{"compound": "InGaAlN3", "space_group": "I212121", "method": "DFT (r2SCAN)", "density ρ [g/cc]": 5.698, "mean nearest-neighbour (NN) spacing [Å]": 1.957, "lattice parameter a [Å]": 4.619, "cell parameter along the b axis [Å]": 4.645, "lattice parameter c [Å]": 27.55}